Simulation summary

formula; case; theory; remark; result
Ge26Si7P14Te53 glass; -; r2SCAN+rVV10; "a learned potential made the glass; this method failed its lab check; its conductivities tend to be low"; "k_AF (T = 100 K) 0.124 W/(m K); k_AF (T = 150 K) 0.130 W/(m K); k_AF (T = 200 K) 0.132 W/(m K); k_AF (T = 250 K) 0.133 W/(m K); k_AF (T = 400 K) 0.134 W/(m K); k_AF (T = 500 K) 0.134 W/(m K)"
53.8In2O3·32.3SiO2·13.8ZnO glass; -; r2SCAN+rVV10; "a learned potential made the glass; this method failed its lab check; its conductivities tend to be low"; k_AF (T = 600 K) 0.774 W/(m K)
amorphous HfSiO4; W on Hf's site, mean over sites; DFT-HSE06; "this method missed its lab check; a learned potential made the glass"; "vertical charge transition level above the VBM, charge 0 to +1 2.37 eV; unrelaxed charge transition level, energy below E_CBM, 0 → +1 in the 0 geometry 3.57 eV; vertical charge transition level above the VBM, charge -1 to 0 3.28 eV; unrelaxed charge transition level, energy below E_CBM, -1 → 0 in the -1 geometry 2.66 eV"
As16Sb13Te11.4S59.6 glass; -; r2SCAN+D3; a learned potential made the glass; formation energy per atom (ΔE_f) -0.054 eV atom⁻¹